Computed values

PBEsol gives spinel MgTi2O4 (remark: without LO-TO splitting) a highest phonon wavenumber at q = 0 (without LO–TO splitting) of 645 cm⁻¹. r2SCAN+D3(BJ) gives Ge3S4Se2 in C2/m an atomic volume of 20.9 Å³/atom.